First-principles data

At the AM05 level, neutral Ti on the Cu site in ZnCuTi6 in P4/mmm, no. 123 (32-atom cell) shows a mean density of states in a window of roughly ±0.4 eV centred on EF of 1.359 states/eV per atom.

According to r2SCAN+rVV10, Cd substituting for Hf (14-fold site) in Hf3AlN in Cmcm (1 in 18) has a mean density of states in a window of roughly ±0.4 eV centred on EF of 0.472 states/eV per atom.

At the BEEF-vdW level, a neutral W-on-Mo antisite in W2MoN3 in C2 (36-atom cell) shows a mean density of states in a window of roughly ±0.4 eV centred on EF of 0.552 states/eV per atom.

According to MS-B86bl, FeCo2Pt in P4/mmm has a mean density of states in a window of roughly ±0.4 eV centred on EF of 0.777 states/eV per atom, a spin polarization near EF of -51.25 % and a maximum site-projected spin moment of 2.951 Bohr magnetons.

At the HSE level, neutral Te on the Mo site (site 1 of 3) in Mo3TaSe6Te2 in Cm, no. 8 (24-atom cell) (remark: doubtful: the average over energy may be far from the value at the Fermi level itself, and can even change the other way) shows a mean density of states in a window of roughly ±0.4 eV centred on EF of 0.123 states/eV per atom.

At the r²SCAN level, neutral Ga on the Pt site in GaPtMg2O6 in R3, no. 146 (40-atom cell) (remark: doubtful: the average over energy may be far from the value at the Fermi level itself, and can even change the other way) shows a mean density of states in a window of roughly ±0.4 eV centred on EF of 0.449 states/eV per atom.

According to HSE, a neutral Si monovacancy (site 3 of 4) in Ti5W3Si8 in Pmm2, no. 25 (32-atom cell) has a mean density of states in a window of roughly ±0.4 eV centred on EF of 0.423 states/eV per atom.

At the r²SCAN level, Zr substituting for U in UNi2Al3 in Cmmm (1 in 6) (remark: doubtful) shows a mean density of states in a window of roughly ±0.4 eV centred on EF of 0.587 states/eV per atom, a spin polarization near EF of 33.19 %, a total spin moment per cell of 10.31 Bohr magnetons and a maximum site-projected spin moment of 2.219 Bohr magnetons.

According to LDA (VWN), Bi-site Pb in BiGaPt5 in P4/mmm, no. 123 (1 in 4) has a mean density of states in a window of roughly ±0.4 eV centred on EF of 0.434 states/eV per atom.

According to GGA-PBEsol, Cu-site Au (site 2 of 2) in Zn10Cu2Mg in P-1, no. 2 (1 in 4) has a mean density of states in a window of roughly ±0.4 eV centred on EF of 0.277 states/eV per atom.

At the HSE level, GaPt9Hf2 in P4/mmm, no. 123 shows a mean density of states in a window of roughly ±0.4 eV centred on EF of 0.298 states/eV per atom.

At the HSE level, Sn4ZnCu3Sr2 in C222, no. 21 shows a mean density of states in a window of roughly ±0.4 eV centred on EF of 0.291 states/eV per atom.

At the r2SCAN+rVV10 level, Ag substituting for Pd (11-fold site) in hexagonal Pd2Ge in P-62m (5.56% Ag) shows a mean density of states in a window of roughly ±0.4 eV centred on EF of 0.193 states/eV per atom.

According to HSE, neutral Rh on the Al site in Al2Cu2PtRhTi2 in P-4m2, no. 115 (32-atom cell) has a mean density of states in a window of roughly ±0.4 eV centred on EF of 0.466 states/eV per atom.

According to r2SCAN+SOC, In3Ru2Sc3 in P-62m, no. 189 has a mean density of states in a window of roughly ±0.4 eV centred on EF of 0.654 states/eV per atom.

According to HSE, Si substituting for Ge in LaTaGe in P4/nmm (1 in 8) has a mean density of states in a window of roughly ±0.4 eV centred on EF of 0.571 states/eV per atom.

According to vdW-DF3-opt1, a neutral P monovacancy in InY2P in R-3m, no. 166 (28-atom cell) has a mean density of states in a window of roughly ±0.4 eV centred on EF of 0.582 states/eV per atom.

At the rev-vdW-DF2 level, Cu3AuBa2As4 in C222, no. 21 shows a mean density of states in a window of roughly ±0.4 eV centred on EF of 0.367 states/eV per atom.

At the GGA-PBEsol level, TiPtCu2 in P21/m (remark: doubtful: the average over energy may be far from the value at the Fermi level itself, and can even change the other way) shows a mean density of states in a window of roughly ±0.4 eV centred on EF of 0.566 states/eV per atom.

At the r2SCAN+rVV10+SOC level, Pd-site Cu (site 2 of 4) in Au2Pd9Pt in P4/mmm, no. 123 (1 in 18) shows a mean density of states in a window of roughly ±0.4 eV centred on EF of 1.291 states/eV per atom.

At the r²SCAN level, Pt3V2 in I4/mmm, no. 139 shows a mean density of states in a window of roughly ±0.4 eV centred on EF of 0.751 states/eV per atom.

According to r2SCAN+SOC, Sn substituting for Al in Y3Ni6Al2 in Im-3m (1 in 8) has a mean density of states in a window of roughly ±0.4 eV centred on EF of 0.628 states/eV per atom.

At the rev-vdW-DF2 level, In substituting for Mg in Mg2Ni3As in P63/mmc (1 in 12) shows a mean density of states in a window of roughly ±0.4 eV centred on EF of 0.523 states/eV per atom.

At the BEEF-vdW level, Ru substituting for Ir (site 1 of 2) in Sc2Ir3Rh3B4 in P2/m (1 in 6) shows a mean density of states in a window of roughly ±0.4 eV centred on EF of 0.385 states/eV per atom and a maximum site-projected spin moment of 0.000 Bohr magnetons.

According to rev-vdW-DF2, a neutral Li interstitial in SnSi7C2 in Cm (30-atom cell) has a mean density of states in a window of roughly ±0.4 eV centred on EF of 0.115 states/eV per atom.

According to GGA-PBEsol, In3Cu8Ag in Cm, no. 8 has a mean density of states in a window of roughly ±0.4 eV centred on EF of 0.370 states/eV per atom.

At the r²SCAN level, a neutral Si-on-Ir antisite in LaIrSiP in P4/nmm (32-atom cell) shows a mean density of states in a window of roughly ±0.4 eV centred on EF of 0.327 states/eV per atom.

At the HLE17 level, Cu2PdSe4 in Imma, no. 74 shows a mean density of states in a window of roughly ±0.4 eV centred on EF of 0.688 states/eV per atom.

At the DFT-LDA level, Pt-site Fe in Al3AuPt2Zr3 in P31m, no. 157 (1 in 6) shows a mean density of states in a window of roughly ±0.4 eV centred on EF of 0.496 states/eV per atom.

At the DFT-LDA level, Co-site Mg in C15 Co2Ti in Fd-3m, no. 227 (1 in 16) shows a mean density of states in a window of roughly ±0.4 eV centred on EF of 1.417 states/eV per atom.

According to r²SCAN, Si-site Bi (site 4 of 7) in Si7C3 in Cm, no. 8 (1 in 21) has a mean density of states in a window of roughly ±0.4 eV centred on EF of 0.118 states/eV per atom.

At the HISS level, Zn3Zr2 in P4/mbm, no. 127 shows a mean density of states in a window of roughly ±0.4 eV centred on EF of 0.273 states/eV per atom.